r2SCAN meta-GGA gives an O atom (bonded to 1 In and 2 Ga; 2.63 Å from the defect) at an O vacancy holding one H (charge +1; as H on metal; the missing O was bonded to 2 In and 1 Zn; nearest metals Zn at 1.9 Å, In at 2.1 Å, In at 2.3 Å, Ga at 3.2 Å and Ga at 3.3 Å) in amorphous InGaZnO4 (cooled at 270 K/ps) (remark: not checked against measurements; a learned potential made the glass; without the cell's charged background, about 0.2 eV higher per unit of positive charge; with the core hole its sign may differ) an initial-state O 1s binding-energy shift (relative to its element's mean in the defect-free film) of 0.25 eV and an initial-state O 1s binding-energy shift (relative to the same atom without the defect) of 0.28 eV.